- methyl-functionalized amorphous SiO2 (model of SiOCH) with 2.8 Si-CH3/nm² and 1.4 OH/nm², reaction OH* + pyrrole → NC4H4* + H2O, 1.45 nm² cell, gas at 10 Pa: transition-state theory on optB88-vdW//r2SCAN+rVV10 (remark: r2SCAN+rVV10 missed its lab check on sticking probabilities; one patch of a glass that a learned potential made; the slab may have a lower form) Arrhenius activation energy of the reaction from the adsorbed state (250 °C) 1.93 eV, log10 of the rate constant of the reaction from the adsorbed state in s⁻¹ (250 °C) -6.8, log10 of the reverse rate constant in s⁻¹ (250 °C) -1.2, log10 of the reaction probability per collision (250 °C) -16.3